Computed values

- amorphous SiO2 film surface with an areal OH density of 4.1/nm², reaction O-H* + Hf(OtBu)4 → O-Hf(OtBu)3* + tBuOH (Hf(OtBu)4 = tetrakis(tert-butoxo)hafnium) at a full inhibitor layer of acetic acid (bound by AcOH + OH* → C2H3O2* + H2O; 3.4 per nm²), less one molecule per cell,, 1.45 nm² of surface per supercell: ωB97M-V//r2SCAN+rVV10 (remark: not checked against measurements; one patch of a glass that a learned potential made; the separated products may be too high; the slab has a lower form) reaction energy (from the separated reactants to the separated products) -1.00 eV
- Si, carbon diffusing interstitially, path: the lowest for long-range travel, charge 0: PBEsol migration barrier 0.46 eV